With PBEsol on r²SCAN+rVV10 geometries, we obtain for Si in place of Zr at the 180° domain wall on (100) in polar orthorhombic (Pca21) ZrO2 (with the tetragonal pattern reversed and the polar layers in register, charge 0, defect at (0, 0, 0) of the non-polar parent's cell, one defect per 51 Å² of wall, wall moving with oxygen crossing the cation plane) (remark: not checked against measurements) a barrier for the same area of wall without the defect of 0.086 eV.

Calculations on SiF2I(ads) → SiFI(ads) + F(ads) on Si-terminated IrSi(011) (axes b < a < c) with rev-vdW-DF2 yield a F-Si distance in the transition state (breaking bond) of 1.99 Å, a magnitude of the transition state's imaginary frequency (rigid slab) of 175 cm-1, a net Bader charge on the adsorbate in the transition state of -0.01 e and a zero-point correction to the forward barrier of -0.03 eV.

With ωB97M-V//PBE0-D3(BJ), we obtain for the gas-phase reaction Ti(NHtBu)(NMe2)3 → Ti(NH2)(NMe2)3 + Me2C=CH2 (remark: not checked against measurements) a reaction enthalpy at 298 K of 69.4 kJ/mol, a Gibbs energy of reaction at 298 K and 1 bar of 9 kJ/mol, a Gibbs energy of reaction at 500 K and 1 bar of -33 kJ/mol and a Gibbs energy of reaction at 700 K and 1 bar of -76 kJ/mol.

With r²SCAN on HSE06 geometries, we obtain for V_O in θ-Al2O3 in C2/m (charge -1, spin 1/2, on the O site with 3 Al at a mean 1.79 Å, about Cs symmetry, nucleus: O with 4 Al at 1.79 to 2.07 Å, 2.07 Å from the atom with the most spin, mean of 2 alike) a quadrupole coupling eQVzz/h of ¹⁷O of -1.09 MHz and a net spin on the atom (in its Voronoi cell) of 0.031 electrons.